DFT results

At the r2SCAN+DMFT at 600 K with a fixed double counting, paramagnetic level, Ti3Ge (I-4) (double counting: fixed, bands: r2scan, kelvin: 600) shows a band gap of the paramagnetic state from DMFT of 0.0 eV, a DFT+DMFT mass enhancement factor of 1.21, a largest long-time local moment (z component, paramagnetic DMFT) of 0.16 μ_B and a largest equal-time local moment along one axis in DMFT of 1.63 μ_B.
According to r2SCAN+rVV10, double perovskite barium indium niobate has a theoretical electronic band gap of 4.06 eV.